At the RPBE + dilute-defect thermodynamics level, Pt2Si (I4/mmm) (0.2 at.% excess Si) (remark: the same calculation in r2SCAN missed its lab check on diffusion in compounds) shows a Q_eff (Pt vacancy, ∥ c, 300 °C), formation plus migration of 1.79 eV and an Ea,eff for Pt_i-mediated diffusion along [001] at 300 °C (formation + migration) of 4.20 eV.